TiCoZn (P4mm, no. 99) by r²SCAN -> μ_0M_s 0.13 T, spin polarization at the Fermi level 43 %
RaIr4S8 (C2/m, no. 12) by r²SCAN shifted to the HSE06 gap -> calculated absorption edge offset above E_g 0.16 eV, direct absorption onset at α = 10 μm⁻¹ 2.36 eV, α_dir(589 nm) 7.3 per μm, ideal solar cell efficiency for a 0.5 μm thick absorber with direct absorption only 25.8 %